Simulation summary

crystal	functional	first-electron thermal trap depth below the CBM [eV]	optical trap energy of the first electron [eV]	effective U [eV]	E_bind [eV]
threefold oxygen vacancy next to both dopants in (Nb, Mg) co-doped HfO₂ at Δμ(O) = −2 eV	HSE06	2.43	3.43	0.800	1.70